DFT results

Compound & Case & Theory & Remark & Result \\
\hline
amorphous InGaZnO$_{4}$ quenched at 270 K/ps & O atom (bonded to 1 In and 2 Ga; 3.84 Å from the defect) at an O vacancy (charge 0; the missing O was bonded to 2 In and 1 Ga; nearest metals Ga at 1.6 Å, In at 1.7 Å, In at 2.5 Å, In at 3.5 Å and In at 3.5 Å) & LAK on r2SCAN geometries & such values missed their lab check; a learned potential made the glass & ¹⁷O quadrupolar coupling constant C_Q 4.37 MHz \\
GaAs(110), with one OH on each top Ga and one H on each top As & reaction O-H* + MoO2Cl2 → O-MoO2Cl* + HCl (first ligand exchange), 1.35 nm² cell & ωB97M-V//r2SCAN+rVV10 & r2SCAN+rVV10 missed its lab check on barriers & energy barrier measured from the adsorbed state 0.68 eV; transition-state energy relative to the separated reactants -0.55 eV; reverse activation barrier measured from the adsorbed final state 0.17 eV; overall energy barrier including desorption (largest rise from any state to a later one) 0.73 eV \\
gas-phase dissociation Si(nPr)F2⁺ → Si(nPr)F⁺ + F & - & ωB97M-V//ωB97X-D3(BJ) & not checked against measurements & dissociation energy (T = 0 K) 6.32 eV \\
gas-phase dissociative ionization e⁻ + RhCp(CO)(PF3) → RhCp(PF3) + CO⁺ + 2 e⁻ & - & ωB97M-V//ωB97X-D3(BJ) & not checked against measurements; a ground state's spin is unsure & 0 K thermochemical limit for the reaction 16.43 eV \\
amorphous In-Zn-O with In:Zn = 1:5 & O atom (bonded to 2 In and 2 Zn; 3.77 Å from the defect) at an O vacancy holding two H (charge +2; as one H on metal and a hydroxyl; the missing O was bonded to 1 In and 3 Zn; nearest metals Zn at 1.9 Å, Zn at 2.2 Å, In at 2.3 Å, Zn at 2.8 Å and Zn at 3.1 Å) & HSE06 on r2SCAN geometries & such values missed their lab check; a learned potential made the glass; the sign means little, as η is near 1 & ¹⁷O quadrupolar coupling constant C_Q -2.30 MHz \\
Mo(CO)₅ on the Si-precovered (15.7 atoms nm⁻²), Si-terminated tetragonal MoSi₂(112) surface & surface cell area 1.65 nm² & rev-vdW-DF2 & the search may have missed a lower arrangement of the layer; the layer is metastable & Bader charge on the adsorbate (net) -0.08 e; Δφ on adsorption 0.03 eV; highest harmonic wavenumber of the adsorbate 2045 cm^-1 \\
a free-standing (011) film of 4 cation layers cut from polar orthorhombic (Pca21) Hf0.5Zr0.5O2 & polar axis c, Hf and Zr in alternate planes, bare & PBEsol on r2SCAN+rVV10 geometries & not checked against measurements; includes the effect of the field from its faces' net charge; it may have no barrier to the lower form; only metastable & slab energy in excess of the bulk crystal divided by the total area of both surfaces 1.670 J m⁻²; energy difference E − E$_{m}$ (m: bulk monoclinic P21/c phase) 1031.8 meV per cation \\
amorphous SiO$_{2}$ surface bearing 4.1 OH groups per nm² & tetrakis(dimethylamido)hafnium adsorbed on a full inhibitor layer of pivalic acid (bound by tBuCOOH + OH* → C5H9O2* + H2O; 2.8 per nm²), in-plane cell area 1.45 nm² & ωB97M-V//r2SCAN+rVV10 & not checked against measurements; one patch of a glass that a learned potential made; the slab has a lower form & molecular E$_{ads}$, negative for exothermic adsorption -0.84 eV \\
adlayer of MoCp on Mo(110) & slab cell with a surface area of 1.12 nm² & RPBE//rev-vdW-DF2 & not checked against measurements & E$_{form}$ per adsorbate (mean, 0.9 nm⁻², reference states Mo(s), CH$_{4}$(g), H$_{2}$(g)) 6.12 eV; E$_{form}$ per adsorbate (mean, 2.7 nm⁻², reference states Mo(s), CH$_{4}$(g), H$_{2}$(g)) 6.05 eV; E$_{form}$ per adsorbate (mean, 3.6 nm⁻², reference states Mo(s), CH$_{4}$(g), H$_{2}$(g)) 6.21 eV; E$_{form}$ per adsorbate (mean, 4.5 nm⁻², reference states Mo(s), CH$_{4}$(g), H$_{2}$(g)) 6.71 eV \\
gaseous MgH(NMe2) & name: (dimethylamido)hydridomagnesium & binary-encounter-Bethe (BEB) theory on Hartree-Fock orbitals with an ωB97M-V threshold & not checked against measurements & electron-impact ionization rate constant (Maxwellian EEDF, T$_{e}$ = 2 eV) 7.2e-16 m³/s; electron-impact ionization rate constant (Maxwellian EEDF, T$_{e}$ = 3 eV) 4.1e-15 m³/s; electron-impact ionization rate constant (Maxwellian EEDF, T$_{e}$ = 5 eV) 2.1e-14 m³/s; electron-impact ionization rate constant (Maxwellian EEDF, T$_{e}$ = 10 eV) 9.2e-14 m³/s \\
gaseous IrCp(SMe2)⁻ & doublet, anion of: (cyclopentadienyl)(dimethyl sulfide)iridium & ωB97X-D3(BJ) & - & min. Ir-C distance (centre to ligand) 2.244 angstrom; maximum centre-to-ligand Ir–C distance 2.298 angstrom; Ir-S internuclear distance 2.137 angstrom; ∠Cp–Ir–S 161 degrees \\
an O vacancy with added F near the interface of amorphous HfO2 on amorphous In3GaZn2O8 & 1.2 Å into the amorphous In3GaZn2O8 from interface 1 & HISS & one site in one model; the defect moves or rebonds away from this site; a lower structure may be missing; not checked against measurements & energy gain on capture of a free F atom (positive if bound), Fermi level at the a-In$_{3}$GaZn$_{2}$O$_{8}$ valence band maximum 2.25 eV; detachment energy of fluorine as a free atom when the Fermi level lies at midgap of amorphous In$_{3}$GaZn$_{2}$O$_{8}$ 3.85 eV \\